Simulation summary

We ran SCAN+rVV10 on Br_O in LiNbO3-type MgTiO₃ (1 out of 24) (remark: doubtful: it includes the strain energy of another functional's geometry) and found that its substitution energy is 6.47 eV.